Simulation summary

| Formula | Symmetry | Case | Method | Lowest optical phonon at the zone centre (negative if imaginary) [cm⁻¹] |
|---|---|---|---|---|
| CaPbC₄N₄S₄ | C2, monoclinic | - | HSE06 | 40.92 |
| Cs₂K₂Mg₄SbAs₃ | I4mm, tetragonal | -0.75% equibiaxial strain in (001) | HSE06 | 50.46 |